Computed values

r²SCAN predicts that Ra2YBiO6 (C2/m, No. 12) (remark: doubtful) has an incompressibility of 125 GPa.
PET-OMat-S (machine-learned potential) gives CsKNa2Te2 (P4mm, No. 99) an incompressibility of 15 GPa.
EAM (force field) predicts that PtAgCu3 (R3m, No. 160) has an incompressibility of 141 GPa.
r²SCAN predicts that Co2AlSi3 (Pn-3m, No. 224) has an incompressibility of 178 GPa.
PET-OMAD-S (machine-learned potential) gives BaY3Pd (Pm-3m) an incompressibility of 44 GPa.
PET-OMat-S (machine-learned potential) predicts that In2Ga3As3Bi2 (R3m, No. 160) has an incompressibility of 41 GPa.
PET-OMAD-S (machine-learned potential) predicts that InGaAl2SbAs3 (Cm) has an incompressibility of 57 GPa.
HSE predicts that Mg3Co2Cu (Cmmm, No. 65) has an incompressibility of 93 GPa.
GGA-PBEsol gives SrW2Si2C (P4/mmm, No. 123) an incompressibility of 166 GPa.
HISS gives CaMgAl (Imma, No. 74) an incompressibility of 41 GPa.
PET-OMat-S (machine-learned potential) gives Sc3HfZr2Ru6 (Immm, No. 71) an incompressibility of 165 GPa.
GGA-PBEsol predicts that MgZnCd2S3Se (Cm, No. 8) has an incompressibility of 61 GPa.
GGA-PBEsol gives SrBaMgPAs (Cmc2_1, No. 36) an incompressibility of 40 GPa.
GGA-PBEsol predicts that Ti2HfMoC4 (P2/m, No. 10) has an incompressibility of 284 GPa.
MACE-MPA-0 (machine-learned potential) gives YZrIr2Al (I-4m2) an incompressibility of 131 GPa.
PET-OMAD-S (machine-learned potential) predicts that LuTa2Ru3 (P4/mmm) has an incompressibility of 179 GPa.
GGA-PBEsol predicts that InAlS3 (R3c, No. 161) has an incompressibility of 88 GPa.
HSE gives MgNi2Zn3 (P6/mmm, No. 191) an incompressibility of 102 GPa.
r²SCAN predicts that Ag2SbS3 (Imm2, No. 44) has an incompressibility of 35 GPa.
PET-OMat-S (machine-learned potential) gives Nb3Ti3Ge2Si (P-62m, No. 189) an incompressibility of 160 GPa.
GGA-PBEsol gives TaVSn (Imma, No. 74) an incompressibility of 174 GPa.
PET-OMAD-S (machine-learned potential) gives TiW2Pt (Ama2, No. 40) an incompressibility of 253 GPa.
r²SCAN gives rock-salt gallium phosphide an incompressibility of 99 GPa. Experimentally, GaP (F-43m) has a bulk modulus of 89.3 GPa.
DFT-LDA predicts that IrCd2 (Fm-3m, No. 225) has an incompressibility of 127 GPa.